Calculated properties

1. layered hexagonal GaN alloyed with Sr and Ge (12.5% and 12.5% of the cation sublattice, respectively), flat layers imposed, no applied stress, one SQS realization with cell contents Ga36Sr6Ge6N48: DFT (r2SCAN) (remark: the same calculation in HSE06 missed its lab check) theoretical electronic band gap (counting any defect levels) 1.1 eV
2. antipolar Pbca polymorph of HfO2 co-substituted with yttrium (6.25% of metal sites) and gadolinium (6.25% of metal sites) and compensated by oxygen vacancies (3.12% of oxygen sites), no applied stress, one SQS realization with cell contents Hf28Y2Gd2O62: DFT (PBEsol) (remark: not checked against measurements; 4f levels left out) theoretical electronic band gap (counting any defect levels) 4.0 eV
3. (Bi, Sc) co-substituted perovskite SrTiO3 (2 Bi on Sr sites and 2 Sc on Ti sites per 8 formula units), SQS (one configuration), zero-stress relaxation, space group Cc: HSE06 on r2SCAN+rVV10 geometries (remark: not checked against measurements) theoretical electronic band gap 3.9 eV
4. (Zn, La) co-substituted perovskite BaZrO3 (1 Zn on Zr sites and 2 La on Ba sites per 8 formula units), energetically preferred among sampled configurations, mechanically free, P1 structure: r2SCAN+rVV10 (remark: not checked against measurements) theoretical electronic band gap 3.2 eV
5. wurtzite-structure GaN containing 12.5 at.% lithium and 12.5 at.% phosphorus relative to total cations, zero stress, one Ga36Li6P6N48 SQS supercell, best unconstrained minimum-energy path found for switching 48 f.u.: HSE06 on r2SCAN+rVV10 geometries theoretical electronic band gap (at the transition state) 1.4 eV
6. layered hexagonal GaN alloyed with Zn and Ge (16.7% and 16.7% of the cation sublattice, respectively), flat layers imposed, no applied stress, one SQS realization with cell contents Ga32Zn8Ge8N48: HSE06 on r2SCAN+rVV10 geometries (remark: this method missed its lab check) theoretical electronic band gap (counting any defect levels) 2.0 eV
7. bilayer of SnSSe (Se-Sn-S from the bottom) on HfSe2 in AbC AcB stacking, stacking sequence read from the bottom up, capital letters denote anions, lattice-matched by strain: optB86b-vdW (remark: not checked against measurements) theoretical electronic band gap 0.4 eV
8. antipolar orthorhombic (Pbca) ZrO2 with S on 3.12% of the anion sites, relaxed lattice, Zr32O62S2 simulation cell: DFT (PBEsol) (remark: not checked against measurements) theoretical electronic band gap (counting any defect levels) 3.0 eV
9. Y-doped wurtzite ZnO with Y on 8.33% of cation sites and charge-compensating vacancies on 4.17% of cation sites, zero stress, one Zn42Y4O48 SQS supercell, best unconstrained minimum-energy path found for switching 48 f.u.: HSE06 on r2SCAN+rVV10 geometries theoretical electronic band gap (at the transition state) 2.7 eV
10. polar orthorhombic (Pca21) HfO2 with La on 6.25% of the cation sites and Nb on 6.25% of the cation sites, (001) film at +2% biaxial strain, one quasi-random Hf28La2Nb2O64 cell: DFT (PBEsol) (remark: not checked against measurements) theoretical electronic band gap (counting any defect levels) 3.1 eV
11. antipolar orthorhombic (Pbca) HfO2 doped with 6.25 cat.% Y, charge-compensated by oxygen vacancies on 1.56% of the O sites, epitaxially strained to the (001) plane of the polar phase at -3% biaxial strain, in its own lowest-energy orientation, single Hf30Y2O63 SQS: DFT-LDA (remark: not checked against measurements) theoretical electronic band gap (counting any defect levels) 3.8 eV
12. layered hexagonal GaN alloyed with Zn and Hf (8.33% and 8.33% of the cation sublattice, respectively), flat layers imposed, pinned to the wurtzite polymorph's (0001) surface mesh, biaxial in-plane strain of 0%, cation disorder from a single Ga40Zn4Hf4N48 SQS: HSE06 on r2SCAN+rVV10 geometries (remark: this method missed its lab check) theoretical electronic band gap (counting any defect levels) 2.7 eV
13. tetragonal (P42/nmc) Hf0.5Zr0.5O2 co-doped with 6.25 at.% La and 6.25 at.% Ta (cation basis), epitaxially strained to the (001) plane of the polar phase at +2% biaxial strain, in its own lowest-energy orientation, single Hf14Zr14La2Ta2O64 SQS: HSE06 on r2SCAN+rVV10 geometries (remark: not checked against measurements; the tetragonal cell is distorted, and is tetragonal only on average) theoretical electronic band gap (counting any defect levels) 5.6 eV
14. wurtzite-structure AlN containing 8.33 at.% calcium and 8.33 at.% zirconium relative to total cations, film orientation (0001), biaxial strain -2%, one Al40Ca4Zr4N48 SQS, switching path: uniform, via layered hexagonal: HSE06 on r2SCAN+rVV10 geometries theoretical electronic band gap (at the transition state) 2.9 eV
15. zinc blende Zn0.67Mg0.33O with In on 12.5% of the cation sites and compensating vacancies on 6.25% of the cation sites, stress-free, one quasi-random Zn23Mg16In6O48 cell: r2SCAN+rVV10 (remark: the same calculation in HSE06 missed its lab check) theoretical electronic band gap (counting any defect levels) 1.3 eV